First-principles data

When orthorhombic ZnSnN₂ (zinc tin nitride) (Pmc2₁) is calculated with r²SCAN+rVV10, the volume is 13.3 Å³ per atom.